| crystal | symmetry | method | remark | formation energy [eV/atom] |
|---|---|---|---|---|
| Ge<sub>3</sub>Si<sub>3</sub>N<sub>8</sub> | C2, monoclinic | PBE | doubtful | -0.42 |
| InGaSe<sub>2</sub> | P6<sub>3</sub>mc, hexagonal | optB86b-vdW | doubtful: it includes the strain energy of another functional's geometry | -0.50 |